Calculated properties

r²SCAN gives the (100) surface of SrLa4Te5 [I4/mmm] (4.5 Å film) an electron work function of 2.6 eV.
AM05 predicts that tetragonal ordered Zr₀.₅Ti₀.₅V₂Ge₂ [P4/m] (remark: doubtful: it includes the strain energy of another functional's geometry) has a heat of formation of -0.4 eV/atom.
PBEsol+DMFT predicts that the point defect Cd_Ag (next to 6 Ag, 3 Co and 3 Ni) in trigonal Co₅Ni₃Ag₂ [P3m1] (25% Cd) has a largest lasting magnetic moment of any d shell in the paramagnetic regime of 1.386 μB and a largest instantaneous d-shell magnetic moment of 1.792 μB.
r²SCAN gives the (100) facet of orthorhombic BaMgAuGa₂ [Imm2] (6.7 Å film) an electron work function of 3.1 eV.
GGA-PBEsol gives the (001) surface of Rb2CuCl2Br2 [Cmce] (10.7 Å film) a mean NN distance of 2.603 angstrom, a separation of the film's two opposite outermost atomic planes of 10.14 angstrom and a minimum nearest-neighbour distance of 2.230 angstrom.
GGA-PBEsol predicts that the neutral point defect V_O (5-fold site) in tetragonal Na₄UO₅ [I4/m] (40-atom cell) (remark: doubtful) has a max. atomic spin moment ms of 0.672 μB.
SCAN0 gives Zn2CdS2Se [Cmc21] a median energy of optical excitations of 8.016 eV.
r²SCAN predicts that ZrNbMn4 [P-3m1] has an atomic volume of 16 A^3/atom.
MVS predicts that rhombohedral Sr₄RuO₆ [R3̄c] has a net spin moment of 0.2 μ_B/atom.
HSE predicts that the point defect Cu_Ni (site 2 of 3) in orthorhombic Y₂Ni₄ZnGe₃ [C222] (1 in 12) has a density of states N(E) averaged over approximately EF ± 0.4 eV of 0.433 states/eV per atom.
PBEsol+D3 gives the (010) surface of MgHg2SeTe2 [Cm] (4.5 Å film) an ionisation energy of 5.4 eV.
optB86b-vdW predicts that rhombohedral Ir₂CoAl₄ [R3̄m] (remark: doubtful: it includes the strain energy of another functional's geometry) has a heat of formation of -0.8 eV/atom.